Computed values

rVV10 predicts that monoclinic W<sub>2</sub>O<sub>2</sub>Cl<sub>5</sub>F (space group C2/m) has a volume of 23 A^3/atom.

LDA (VWN) predicts that MgScB4 (space group Pmma) (2 + 2 superlattice) has a near-Fermi-level density of states (DOS, window half-width ≈ 0.4 eV) of 0.194 states/eV per atom.

optB88-vdW gives orthorhombic Y<sub>2</sub>Si<sub>3</sub>Al<sub>3</sub> (space group Pmmm) a near-Fermi-level density of states (DOS, window half-width ≈ 0.2 eV) of 0.413 states/eV per atom.

PBEsol gives trigonal MgCd<sub>3</sub>S<sub>3</sub>Se (space group P3m1) (+2.4% equibiaxial strain in (0001)) (remark: doubtful) a ⟨ε<sub>∞</sub>⟩ of 5.962 and a long-wavelength index of refraction (isotropic average) of 2.442.

PET-OMat-S (machine-learned potential) gives tetragonal RbKMg<sub>2</sub>P<sub>2</sub> (space group P4mm) a formation energy from the elements of -0.6 eV/atom.

PBEsol predicts that tetragonal LiNa<sub>3</sub>I<sub>4</sub> (space group I-42m) has a formation energy from the elements of -1.3 eV/atom.

PET-OMat-S (machine-learned potential) predicts that tetragonal Ba<sub>3</sub>Mn<sub>2</sub>S<sub>6</sub> (space group I4/mmm) has a formation energy from the elements of -1.4 eV/atom.

HLE17 gives tetragonal LaAs<sub>2</sub>O<sub>4</sub>I (space group P4/mmm) a near-Fermi-level density of states (DOS, window half-width ≈ 0.2 eV) of 0.073 states/eV per atom.

LDA gives Al3NAs2 (space group P3m1) a volume of 18 A^3/atom.

HSE06 predicts that AgCuSn2 (space group P4/mmm) has a volume of 20 A^3/atom.

HSEsol gives tetragonal IrRh<sub>2</sub>Pt (space group I-4m2) a lowest zone-center optical phonon frequency (negative if imaginary) of 148.0 cm^-1.

HSE06 gives tetragonal Ag<sub>2</sub>Cu<sub>3</sub>Zn (space group P4/mmm) a volume of 14 A^3/atom.

PET-OMat-S (machine-learned potential) predicts that hexagonal ScZrNi<sub>4</sub>Al<sub>2</sub> (space group P-6m2) has a lowest zone-center optical phonon frequency (negative if imaginary) of 116.0 cm^-1.

r²SCAN gives cubic TaIrSn (space group F-43m) a reciprocal of the direction-averaged inverse hole effective mass of 0.682 m_0.

rVV10 predicts that SnTeHBr (space group R3m) has a volume of 24 A^3/atom.

HSE06+D3(BJ) gives monoclinic PtS<sub>2</sub>Cl<sub>2</sub> (space group C2/m) a volume of 20 A^3/atom.

r2SCAN+D3(BJ) predicts that ThSe2Cl2 (space group C2/m) (+1.5% biaxial strain in the (001) plane) has a lattice constant a of 7.049 Å, a cell length b of 13.55 Å, a c-axis length of 6.776 Å, a mass density of 5.076 g/cc, an average distance from each atom to its closest neighbor of 2.622 Å and a shortest Cl nearest-neighbour distance of 2.795 Å.

optB86b-vdW predicts that rhombohedral Cd<sub>2</sub>SSe (space group R3m) has a theoretical minimum direct band gap of 0.574 eV.

r2SCAN+rVV10 gives cubic Zr<sub>6</sub>RhNi (space group Pm-3) a near-Fermi-level density of states (DOS, window half-width ≈ 0.2 eV) of 1.125 states/eV per atom.

RS-DDH+SOC gives monoclinic Na<sub>2</sub>Li<sub>2</sub>TiO<sub>4</sub> (space group C2/m) a theoretical minimum direct band gap of 5.343 eV.

LDA predicts that trigonal AgLi<sub>2</sub>LaP<sub>2</sub> (space group P-3m1) (+1.5% [0001] uniaxial strain) has a total energy per atom referenced to zero strain of 1.462 meV/atom and an applied uniaxial stress (σ > 0 for tension) of 1.923 GPa.

PBEsol predicts that cubic LaGa<sub>2</sub> (space group Fd-3m) has an e-ph coupling constant of 0.987 and an average distance an electron travels between collisions at 300 K of 2.798 nm.

LDA gives tetragonal Y<sub>2</sub>ScAg (space group P4mm) a near-Fermi-level density of states (DOS, window half-width ≈ 0.2 eV) of 1.454 states/eV per atom and a Fermi velocity averaged over the Fermi surface of 2.322 10⁵ m/s.

r²SCAN predicts that CsCaI3 (space group Cmcm) (on the lattice of CsPbI3) (remark: without LO-TO splitting) has a highest optical phonon frequency at Γ of 169 cm^-1.

r²SCAN predicts that orthorhombic Ba<sub>2</sub>SrMgS<sub>4</sub> (space group Cmmm) has a volume of 29 A^3/atom.

PET-OMat-S (machine-learned potential) gives rhombohedral Cd<sub>3</sub>Zn<sub>2</sub>S<sub>3</sub>Se<sub>2</sub> (space group R3m) (remark: without LO-TO splitting) a highest optical phonon frequency at Γ of 309 cm^-1.

PET-OMat-S (machine-learned potential) predicts that orthorhombic Sn<sub>3</sub>HgS<sub>4</sub> (space group Cmmm) (remark: without LO-TO splitting) has a highest optical phonon frequency at Γ of 217 cm^-1.

LDA+SOC gives tetragonal Hf<sub>2</sub>Ir (space group P4/mmm) a near-Fermi-level density of states (DOS, window half-width ≈ 0.2 eV) of 0.856 states/eV per atom.

r2SCANh gives LiAg4Br5 (space group I4/m) a volume of 24 A^3/atom.

HSE06 gives hexagonal Mo<sub>2</sub>SnC (space group P-6m2) (remark: without LO-TO splitting) a highest optical phonon frequency at Γ of 597 cm^-1.

PET-MAD-S 1.6 (machine-learned potential) gives orthorhombic Hf<sub>2</sub>Nb<sub>2</sub>CN<sub>3</sub> (space group Pmmm) (remark: without LO-TO splitting) a highest optical phonon frequency at Γ of 642 cm^-1.

HSE06 predicts that monoclinic LaPd<sub>2</sub>Sn<sub>2</sub> (space group C2/m) has a volume of 23 A^3/atom.